Q: What does HSE06 give for Li3CrF6 (P-31c)?
A: The HSE06 band gap is 6.07 eV.

Task: estimate the r²SCAN+D4 result for WAsOF₇ (P1).
Answer: formation energy -2.58 eV/atom